Calculated properties

crystal  space group  system  functional  MLIP adsorption energy of S (MLIP-relaxed structure, no DFT relaxation) [eV]
pyrochlore Y$_{2}$V$_{2}$O$_{7}$(111)  -  slab: large  learned potential, on a structure that it relaxed and DFT didn't  0.28
Zr-Co-Ni compound Zr$_{5}$Co$_{4}$Ni  P4/mmm, #123  (001) surface, slab: large  learned potential, on a structure that it relaxed and DFT didn't  -3.87